Calculated properties

At the r²SCAN level, K2SiN2 [Ibam] shows a density of 2.71 g/cm³, an energy above competing phases of 6 meV/atom and a cohesive energy of 3.90 eV/atom. At the r²SCAN level, Fe3Pt [P-6m2] shows a density of 11.35 g/cm³, an energy above competing phases of 231 meV/atom, a cohesive energy of 4.90 eV/atom and a states at Fermi level of 0.82 per eV per atom. At the r²SCAN level, Mg8ZnN6 [P63/mcm] shows a density of 3.07 g/cm³, an energy above competing phases of 51 meV/atom and a cohesive energy of 3.71 eV/atom. At the r²SCAN level, AuNbS2 [P-6m2] shows a density of 7.82 g/cm³, an energy above competing phases of -34 meV/atom and a states at Fermi level of 0.06 per eV per atom. According to r²SCAN+rVV10, CsCu2I3 [Cmcm] has a density of 5.23 g/cm³, an energy above competing phases of 6 meV/atom and a cohesive energy of 2.96 eV/atom. As measured, CsCu2I3 (Cmcm) has a density of 5.01 g/cm³ (single crystal). At the r²SCAN level, La5Ag3 [P4/mmm] shows a density of 6.90 g/cm³, an energy above competing phases of 5 meV/atom, a cohesive energy of 3.73 eV/atom and a states at Fermi level of 0.99 per eV per atom. At the r²SCAN level, B-Ta2O5 shows a density of 8.75 g/cm³, an energy above competing phases of -112 meV/atom and a cohesive energy of 7.39 eV/atom. When Ta2O5 (phase not stated) is measured, the cohesive energy is 7.16 eV per atom (atomization enthalpy at 298 K, from measured heats, thermochemical cycle). When Ta2O5 (rhombic) is measured, the density is 8.2 g/cm³. At the r²SCAN+U level, In3VO6 [R-3] shows a density of 6.58 g/cm³ and an energy above competing phases of 31 meV/atom. According to r²SCAN, Ba2CuS3 [Immm] has a density of 4.42 g/cm³, an energy above competing phases of 43 meV/atom and a states at Fermi level of 0.11 per eV per atom. According to r²SCAN, BaMg2Cl6 [P-31m] has a density of 2.69 g/cm³, an energy above competing phases of 24 meV/atom and a cohesive energy of 3.87 eV/atom. According to r²SCAN, monoclinic NaNiO2 has a density of 4.83 g/cm³, an energy above competing phases of -24 meV/atom and a cohesive energy of 4.26 eV/atom. As measured, it has a density of 4.72 g/cm³ (monoclinic low-temperature form). According to r²SCAN, Ra2HCl2F [P4/nmm] has a density of 5.89 g/cm³, an energy above competing phases of 0 meV/atom and a cohesive energy of 4.12 eV/atom. At the r²SCAN+rVV10 level, Ag2CdSiTe4 [I-42m] shows a density of 5.81 g/cm³, an energy above competing phases of 13 meV/atom and a cohesive energy of 2.99 eV/atom. According to r²SCAN+U, BaVOF4 [Fdd2] has a density of 4.65 g/cm³ and an energy above competing phases of 15 meV/atom. According to r²SCAN, Co2WAl [Fm-3m] has a density of 10.83 g/cm³, an energy above competing phases of 75 meV/atom, a cohesive energy of 5.45 eV/atom and a states at Fermi level of 0.44 per eV per atom. According to r²SCAN, orthorhombic EuMnO3 has a density of 7.53 g/cm³, an energy above competing phases of -46 meV/atom, a cohesive energy of 5.54 eV/atom and a states at Fermi level of 1.10 per eV per atom. According to r²SCAN, ZnTi6N4 [Cmcm] has a density of 5.49 g/cm³, an energy above competing phases of 25 meV/atom, a cohesive energy of 5.96 eV/atom and a states at Fermi level of 0.46 per eV per atom. According to r²SCAN, CaMg4Pd2 [P42/mnm] has a density of 3.95 g/cm³, an energy above competing phases of 29 meV/atom, a cohesive energy of 2.92 eV/atom and a states at Fermi level of 0.43 per eV per atom. At the r²SCAN level, SrTe3O8 [P42/m] shows a density of 6.21 g/cm³, an energy above competing phases of -26 meV/atom and a cohesive energy of 4.15 eV/atom. At the r²SCAN level, Ba3AlP3 [Cmce] shows a density of 4.11 g/cm³, an energy above competing phases of -38 meV/atom and a cohesive energy of 4.08 eV/atom. At the r²SCAN+rVV10 level, KHS3 [P21] shows a density of 2.05 g/cm³, an energy above competing phases of 26 meV/atom and a cohesive energy of 3.03 eV/atom. According to r²SCAN, Y2Mn2Co15 [R-3m] has a density of 7.96 g/cm³, an energy above competing phases of 2 meV/atom, a cohesive energy of 4.59 eV/atom and a states at Fermi level of 0.57 per eV per atom. At the r²SCAN level, Zr3WN6 [Ia-3] shows a density of 7.20 g/cm³, an energy above competing phases of 26 meV/atom and a cohesive energy of 6.76 eV/atom. According to r²SCAN+rVV10, ordered InSb0.5P0.5 [I-42d] has a density of 5.35 g/cm³, an energy above competing phases of 22 meV/atom and a cohesive energy of 3.16 eV/atom.